[HSE06 ΔSCF on r2SCAN geometries] amorphous InGaZnO4 of low density (5.53 g/cm³), O atom (of a hydroxyl; neighbours In at 2.15 Å (which has 6 O), In at 2.19 Å (6 O), In at 2.48 Å (6 O); H at 0.964 Å; 0.96 Å from the defect) at interstitial H (charge +1; as a hydroxyl; nearest metals In at 2.6 Å, Zn at 2.7 Å, In at 2.8 Å, Ga at 3.0 Å and In at 3.1 Å) (remark: a learned potential made the glass; without the cell's charged background, about 0.2 eV higher per unit of positive charge): O 1s core-level binding energy shift relative to the O average in the defect-free film = 1.43 eV